{"compound": "AgBi2Se3Cl", "space_group": "P21/m", "system": "(010) surface, 4.1 Å film", "method": "HISS", "electron affinity [eV]": 3.79}
{"compound": "Ba2CdZnO2S2", "space_group": "P3m1", "system": "(11-20) surface, 4.1 Å film", "method": "PBEsol+D3(BJ)", "electron affinity [eV]": 1.16}
{"compound": "(11-20) trigonal YAgSe2 surface", "space_group": "P-3m1, no. 164", "system": "12.1 Å slab", "method": "MS-PBEl", "electron affinity [eV]": 3.54}
{"compound": "(0 1 0) monoclinic Ba2SiO4 surface", "space_group": "P21/m, no. 11", "system": "14.2 Å slab", "method": "r2SCAN+D4", "electron affinity [eV]": 1.24}
{"compound": "orange HgI2", "space_group": "I41/amd, no. 141", "system": "2D sheet, 1L", "method": "r2SCAN+rVV10", "electron affinity [eV]": 4.34}
{"compound": "SiTe", "system": "2D sheet", "method": "r2SCAN+D3(BJ)-ATM", "electron affinity [eV]": 3.86}
{"compound": "(11-20) rhombohedral Ga2Al2N3P surface", "space_group": "R3m, no. 160", "system": "8.2 Å slab", "method": "HSE06 hybrid DFT", "electron affinity [eV]": 3.46}
{"compound": "LiInS2", "space_group": "Pna21", "system": "(100) surface, 3.4 Å film", "method": "HSE06 hybrid DFT", "electron affinity [eV]": 3.29}
{"compound": "(11-20) hexagonal SrAuP surface", "space_group": "P-6m2, no. 187", "system": "8.6 Å slab", "method": "HSE06 hybrid DFT", "electron affinity [eV]": 2.94}
{"compound": "MgPbSSe", "space_group": "P-6m2", "system": "(11-20) surface, 9.9 Å film", "method": "MS2", "electron affinity [eV]": 4.00}
{"compound": "(1 1 0) monoclinic Ca2Ta2O7 surface", "space_group": "C2/m, no. 12", "system": "16.3 Å slab", "method": "optB86b-vdW", "electron affinity [eV]": 2.56}
{"compound": "(0 1 0) monoclinic LiP surface", "space_group": "P21/c, no. 14", "system": "4.9 Å slab", "method": "DFT (PBEsol)", "electron affinity [eV]": 4.21}
{"compound": "PtSiS", "space_group": "Pca21", "system": "(100) surface, 8.6 Å film", "method": "WC", "electron affinity [eV]": 4.81}
{"compound": "(0 1 0) orthorhombic Ga3NP2 surface", "space_group": "Imm2, no. 44", "system": "21.9 Å slab", "method": "r2SCAN meta-GGA", "electron affinity [eV]": 4.79}
{"compound": "MgPbSnS3", "space_group": "P3m1", "system": "(11-20) surface, 7.9 Å film", "method": "HISS", "electron affinity [eV]": 3.11}
{"compound": "(11-20) rhombohedral CdGaSbTe surface", "space_group": "R3m, no. 160", "system": "8.8 Å slab", "method": "HSE06 hybrid DFT", "electron affinity [eV]": 3.57}